Computed values

Within DFT (PBEsol), NiMn3S6 (space group R-3, #148) is found to have a density of states within about 0.2 eV of the Fermi energy of 0.658 states/eV per atom, a spin polarization P close to the Fermi level of -27.57 % and a highest spin magnetic moment among all atomic sites of 2.410 Bohr magnetons.
Within AM05, V4Ti3Nb2 (space group P-3m1, #164) is found to have a density of states within about 0.2 eV of the Fermi energy of 1.267 states/eV per atom.
Within DFT (r2SCAN), Ni3CuV4 (space group Fmm2, #42) ((001)-plane biaxial strain: +0.75%) is found to have a density of states within about 0.2 eV of the Fermi energy of 1.113 states/eV per atom, an elastic strain energy of 1.455 meV atom⁻¹ and an average in-plane stress (σxx + σyy)/2 (tensile > 0) of 2.708 GPa.
Pb2FeHfO6 (space group Fm-3m, #225) was studied in DFT (PBEsol), where its density of states within about 0.2 eV of the Fermi energy equals 0.367 states/eV per atom, its spin polarization P close to the Fermi level equals -100 % and its highest spin magnetic moment among all atomic sites equals 1.585 Bohr magnetons.
PdYbAs (space group P-62m, #189) was studied in DFT (r2SCAN) (remark: doubtful: two programs disagree under PBEsol), where its density of states within about 0.2 eV of the Fermi energy equals 0.484 states/eV per atom.
Within WC, SrNi2P2 (space group I4/mmm) (+2.4% biaxial strain in the (110) plane) is found to have a density of states within about 0.2 eV of the Fermi energy of 0.651 states/eV per atom.
TaZrHfS6 (space group P3m1, #156) (external pressure of 1 GPa) was studied in DFT (PBEsol), where its density of states within about 0.2 eV of the Fermi energy equals 0.282 states/eV per atom.
Within optB88-vdW, Pt3Zr (space group I4/mmm, #139) is found to have a density of states within about 0.2 eV of the Fermi energy of 0.435 states/eV per atom, an average Fermi velocity of 4.371 10⁵ m/s, a GH of 88.38 GPa, a Young's modulus (Voigt–Reuss–Hill average) of 233.6 GPa, an elastic constant C11 of 289.2 GPa and an elastic constant C12 of 178.0 GPa.
PtRh6Cr (space group P4/mmm, #123) was studied in AM05, where its density of states within about 0.2 eV of the Fermi energy equals 1.169 states/eV per atom, its spin polarization P close to the Fermi level equals 9.33 % and its highest spin magnetic moment among all atomic sites equals 1.134 Bohr magnetons.
GaNiAuSc (space group P63mc, #186) was studied in DFT (r2SCAN), where its density of states within about 0.2 eV of the Fermi energy equals 0.466 states/eV per atom.
Al4NiLa2Ge2 (space group I4/mmm, #139) was studied in DFT (PBEsol), where its density of states within about 0.2 eV of the Fermi energy equals 0.502 states/eV per atom.
MoTa6 (space group I4/mmm, #139) ((110) in-plane biaxial strain of -4.5%, no out-of-plane cell relaxation) was studied in DFT (r2SCAN), where its density of states within about 0.2 eV of the Fermi energy equals 1.018 states/eV per atom, its elastic strain energy equals 114.4 meV atom⁻¹ and its average in-plane stress (σxx + σyy)/2 (tensile > 0) equals -25.51 GPa.
Within r2SCAN-L, Pd3Pt4Fe (space group I4/mmm, #139) is found to have a density of states within about 0.2 eV of the Fermi energy of 0.987 states/eV per atom, a spin polarization P close to the Fermi level of -20.98 % and a highest spin magnetic moment among all atomic sites of 3.336 Bohr magnetons.
CuZr3N (space group Cmcm, #63) was studied in DFT (PBEsol), where its density of states within about 0.2 eV of the Fermi energy equals 0.685 states/eV per atom, its GH equals 74.28 GPa, its Young's modulus (Voigt–Reuss–Hill average) equals 192.2 GPa, its Poisson's ratio (Hill) equals 0.294, its speed of sound (longitudinal, polycrystalline) equals 5.927 km/s and its transverse elastic wave velocity in the polycrystal equals 3.203 km/s.
Within r2SCAN-L, AlPt2Pd4La2 (space group C2/m, #12) (+3.6% strain along [001], no Poisson relaxation) is found to have a density of states within about 0.2 eV of the Fermi energy of 0.398 states/eV per atom.
Within vdW-DF-cx, Al2B3N3P2 (space group I-4m2, #119) is found to have a density of states within about 0.2 eV of the Fermi energy of 0.244 states/eV per atom.
CsCl-type InPd ((110)-plane biaxial strain: +3.6%) was studied in DFT (LDA), where its density of states within about 0.2 eV of the Fermi energy equals 0.377 states/eV per atom, its elastic strain energy equals 23.04 meV atom⁻¹ and its average in-plane stress (σxx + σyy)/2 (tensile > 0) equals 5.420 GPa.
ZnLu2Si2 (space group Immm, #71) was studied in WC, where its density of states within about 0.2 eV of the Fermi energy equals 0.593 states/eV per atom.
IrTi (space group P4/mmm, #123) ([001]–[100] shear strain: +3.6%) was studied in hybrid DFT (HSE06), where its density of states within about 0.2 eV of the Fermi energy equals 0.588 states/eV per atom, its average Fermi velocity equals 5.734 10⁵ m/s, its elastic strain energy equals 4.517 meV atom⁻¹ and its tangential stress equals 2.885 GPa.
CdNbPt2 (space group P4/mmm) was studied in DFT (LDA), where its density of states within about 0.2 eV of the Fermi energy equals 0.423 states/eV per atom and its average Fermi velocity equals 6.099 10⁵ m/s.
Within DFT (LDA), Ga5IrU (space group P4/mmm, #123) is found to have a density of states within about 0.2 eV of the Fermi energy of 0.573 states/eV per atom.
W2VSe4Te2 (space group P3m1) was studied in mBEEF, where its density of states within about 0.2 eV of the Fermi energy equals 0.081 states/eV per atom, its spin polarization P close to the Fermi level equals -93.39 % and its highest spin magnetic moment among all atomic sites equals 1.161 Bohr magnetons.
Within DFT (PBEsol), CrTi3C4 (space group Cmmm, #65) is found to have a density of states within about 0.2 eV of the Fermi energy of 0.434 states/eV per atom, a spin polarization P close to the Fermi level of 7.55 % and a highest spin magnetic moment among all atomic sites of 0.689 Bohr magnetons.
Sm2CN2O2 (space group P-3m1, #164) was studied in PBEsol+SOC, where its density of states within about 0.2 eV of the Fermi energy equals 1.810 states/eV per atom, its highest spin magnetic moment among all atomic sites equals 4.963 Bohr magnetons and its max. abs. orbital moment on a single atom equals 1.971 Bohr magnetons.